DFT results

formula & symmetry & system & functional & result \\
\hline
TiSn2O4 & #135 & temperature: 300 & r2SCAN+U & lattice thermal conductivity along c at 300 K by the Boltzmann equation in r2SCAN+U 6.58 W/(m K) \\
MnGaSi & #139 & - & anisotropic Eliashberg theory in r2SCAN & superconducting temperature by anisotropic Eliashberg theory in r2SCAN, with any correction for spin-orbit coupling 0.2 K \\